DFT results

Sb2S3 (R-3m, rhombohedral); r2SCAN with spin–orbit coupling; SOC-corrected r2SCAN band gap 0.46 eV [expt.: Sb2S3 (Pnma): band gap = 1.7 eV (0 K)]
W2Mn2Fe2GaAl (P-4m2); DFT (r2SCAN); compression modulus 164 GPa
Y5Ni2Ge (I4/mcm, tetragonal); DFT (r2SCAN); ρλ figure of merit along the worst transport axis 26.8 ×10⁻¹⁶ Ω m²
Sn2OBrF (Cmme); DFT (r2SCAN); mean Bader basin volume V_Bader of Sn 20.9 Å^3; mean Bader basin volume V_Bader of O 13.8 Å^3; mean Bader basin volume V_Bader of Br 32.9 Å^3; mean Bader basin volume V_Bader of F 13.9 Å^3